Computed values

We ran r²SCAN+rVV10 on the band of the bend of OH bonded to Si (mixed with the motion of the slab's own bonds; the 2nd highest in wavenumber of 3 such; one mode per cell) at the reacting site before the step Hf-O-H* + HfCl4 → Hf-O-HfCl3* + HCl (earlier: HfCl4 binds at O-H and loses Cl as HCl, then H2O replaces the grafted group's Cl with OH, releasing HCl (three times)) on hydroxylated α-cristobalite SiO2(101) (single silanols, 4.9 OH/nm²) (cell area 1.6 nm²) and found that its share of the assigned vibration in the band is 73 %.
We ran r²SCAN with semicore states on a Ga atom (bonded to 4 O at 1.84 to 1.90 Å) in amorphous InGaZnO4 of low density (4.75 g/cm³) (defect-free, quenched sample 5) (remark: such values missed their lab check; a learned potential made the glass) and found that its ⁷¹Ga quadrupole coupling constant (C_Q) is 24.3 MHz.